Simulation summary

compound & space group & functional & formation enthalpy [eV/atom] \\
\hline
B1 Br1 Mg2 N2 & C2/c & r2SCANh & -1.3 \\
B1 Li2 N3 Sr2 & R-3m & r2SCAN+rVV10 & -0.9 \\